We ran SevenNet-0 (machine-learned potential) on Ga₂Al₃O₈ in C2/m, no. 12 (biaxially strained by +1% in the (010) plane) (remark: without LO-TO splitting) and found that its top zone-centre optical mode is 701 cm-1.

We ran DFT-r2SCAN on CaAl₂O₄ (calcium monoaluminate) in P6₃22, no. 182 (remark: without LO-TO splitting) and found that its top zone-centre optical mode is 1085 cm-1.

When Sn₂CSi₅ in Cmm2, no. 35 is calculated with DFT-PBEsol (remark: without LO-TO splitting), the top zone-centre optical mode is 571 cm-1.

We ran DFT (LDA) on HgZnTe2 in I-42d (at 4.5 GPa) (remark: without LO-TO splitting) and found that its top zone-centre optical mode is 224 cm-1.